SiC (F-43m), Lomer edge dislocation, Burgers vector 1/2⟨110⟩, line along ⟨110⟩, glide plane (001), core structure: 5/7 ring, dipole array with cores 15 Å apart / DFT-r2SCAN (remark: not checked against measurements; the crystal between the cell's cores is strongly sheared) / most acute bond angle at the carbon core: 92 degrees / largest bond angle in the C core: 129 degrees / minimum Voronoi atomic volume deviation from the bulk value in the C dislocation core: -13.3 % / most positive relative deviation of an atom's Voronoi cell volume from its bulk value at the C core: 19.8 %
two-atom system of uncharged V and Ba in free space, ΔE = E_pair − ΣE_atom, lowest electronic state identified / scalar-relativistic MP2 (remark: not checked against measurements; less sure, as one determinant describes the pair poorly) / E_int at R = 2.4 Å: 0.494 eV
methylated amorphous SiO2 with 2.8 Si-CH3/nm² and 1.4 OH/nm² (model of SiOCH), reaction C4H10O3P* + H* → BuPO3H2 at a full inhibitor layer of butylphosphonic acid (bound by BuPO3H2 + OH* → PC4H10O3* + H2O; 0.7 per nm²), in-plane cell area 1.45 nm² / optB88-vdW//r²SCAN+rVV10 (remark: r2SCAN+rVV10 missed its lab check on layers' densities and losses; a lower path may exist; one patch of a glass that a learned potential made; the products lie above the transition state; the saddle may be that of another motion; the slab may have a lower form) / activation energy barrier: 1.29 eV
gaseous CH3CH2OSiH2OSiH2OSiH2OSiH2OH / ωB97X-D3(BJ) / molecular dipole moment: 2.37 D